DFT results

hydroxylated monoclinic HfO2(-111), with 2.3 terminal OH and 2.3 bridging OH per nm², C atom (bonded to 3 H and Si; C-Si 1.85 Å) of intact adsorbed SiMe2Cl2, coverage 0.76 per nm² / HSE06 ΔSCF on r²SCAN+rVV10 geometries (remark: its lab check passed, but had no case like this; partly dissociated, with a bond stretched by over 18%; at best metastable, as a reacted form is lower) / core-level C 1s binding energy (from the vacuum level of the adsorbate-free surface, calibrated to one measured line): 289.34 eV
amorphous SiO2 surface with F at an areal density of 4.1 atoms/nm², C atom (bonded to 3 H and C; one of 8 alike) of intact adsorbed Hf(NEt2)4, surface coverage 0.69 nm⁻² / HSE06 ΔSCF on r²SCAN+rVV10 geometries (remark: its lab check passed, but had no case like this; one small patch, and a learned potential made the glass; the surface is metastable, as it has a lower form) / core-level C 1s binding energy (from the vacuum level of the adsorbate-free surface, calibrated to one measured line): 290.43 eV
amorphous Al2O3 surface at a coverage of 7.2 OH per nm², C atom (in a molecule with no bond to the surface; bonded to 2 F and C; one of 2 alike) of intact adsorbed hexafluorobutadiene, surface coverage 0.90 nm⁻² / r²SCAN ΔSCF on r²SCAN+rVV10 geometries (remark: its lab check passed, but had no case like this; one small patch, and a learned potential made the glass; the surface is metastable, as it has a lower form) / core-level C 1s binding energy (from the vacuum level of the adsorbate-free surface, calibrated to one measured line): 295.17 eV
hydroxylated monoclinic ZrO2(001) surface (7.5 bridging OH/nm²), C atom (in CH3AlCl; bonded to 3 H and Al) of the adsorbed product of the step O-H* + AlMe2Cl → O-AlMeCl* + CH4, surface coverage 0.93 nm⁻² / r²SCAN ΔSCF on r²SCAN+rVV10 geometries (remark: its lab check passed, but had no case like this; the product may have lower forms) / core-level C 1s binding energy (from the vacuum level of the adsorbate-free surface, calibrated to one measured line): 287.94 eV
(0001) face of ruthenium with 25% of its hcp hollows filled by oxygen in a 2×2 superstructure, C atom (bonded to H, 2 C and Ni; one of 4 alike) of intact adsorbed NiCp2, surface coverage 0.99 nm⁻² / PBEsol ΔSCF on r²SCAN+rVV10 geometries (remark: its lab check passed, but had no case like this; partly dissociated, with a bond stretched by over 18%) / core-level C 1s binding energy (from the Fermi level, calibrated to one measured line): 283.71 eV
clean β-Si3N4(0001) surface, C atom (in C5HF6O2; bonded to H and 2 C, and to Si of the surface) of reacted hexafluoroacetylacetone (enol) (split into C5HF6O2 (on N and Si) and H (on N)), surface coverage 0.67 nm⁻² / PBEsol ΔSCF on r²SCAN+rVV10 geometries (remark: its lab check passed, but had no case like this; the surface is metastable, as it has a lower form; other products may be lower) / core-level C 1s binding energy (from the vacuum level of the adsorbate-free surface, calibrated to one measured line): 290.31 eV